formula & symmetry & case & method & lowest ω_opt(Γ) (< 0 if imaginary) [cm-1] & one-third of the trace of the high-frequency dielectric tensor & static refractive index n(0) averaged over directions & birefringence Δn (n_e − n_o) & experiment \\
\hline
10H-CSi & P3m1 & external pressure of 16 GPa & PBEsol & 90.09 & 7.043 & 2.654 & 0.054 & CSi (phase not stated) at ambient pressure: electronic permittivity = 6.7 (table mostly at 300 K), refractive index = 2.6 (at 1060 nm, 298 K); CSi (α (4H or 6H)) at ambient pressure: size of the birefringence = 0.043 (single crystal, at 589 nm) \\